formula, system, method, remark, segregation energy from a substitutional site in bulk Ru (negative if bound) (most stable site) [eV]
W in hcp Ru at the symmetric tilt grain boundary with boundary plane (101̄3) and rotation axis [12̄10], 1 solute atom per 0.67 nm², PBEsol, the same calculation in r2SCAN missed its lab check, -0.31